Simulation summary

Compound  Symmetry  Functional  Result
ZrMn₂  R3̄m  r2SCAN  ρλ product along the least favorable axis 15.0 ×10⁻¹⁶ Ω m²; charge-current spin polarization Pj 41 %
HfPdCu2  Pmmn  r2SCAN  ρλ product along the least favorable axis 19.8 ×10⁻¹⁶ Ω m²
Ti2SnC MAX phase  P63/mmc  r2SCAN  ρλ product along the least favorable axis 26.5 ×10⁻¹⁶ Ω m²
InSnSb  Cm  r2SCAN+rVV10  ρλ product along the least favorable axis 24.1 ×10⁻¹⁶ Ω m²